| formula | symmetry | case | theory | result | experimental value |
|---|---|---|---|---|---|
| alpha-quartz SiO2(0001) | - | film thickness 9.2 Å | HSE03 | calculated E_g 4.9 eV | bulk SiO2 (quartz, P3121): band gap = 9.0 eV (approximate) |
| Co2LaGe | R-3m | - | SevenNet-0 (machine-learned potential) | Hill-averaged shear modulus G_H 33.08 GPa; E_VRH 88.50 GPa; C11 175.7 GPa; C12 92.64 GPa; C13 46.89 GPa; C33 123.2 GPa | - |
| MoW | Cmmm | niobium substitutional on molybdenum, Nb doping level: 25% | PBEsol | lattice parameter along the a axis 3.154 Å; b lattice parameter 4.459 Å; lattice constant c 4.468 Å; average distance from the dopant site to its 8 nearest neighbors 2.733 Å; ΔV/V (per-atom volumes) 1.397 % | - |
| SnGe2S6 | C2 | - | PBE | effective mass of electrons 0.39 mₑ | - |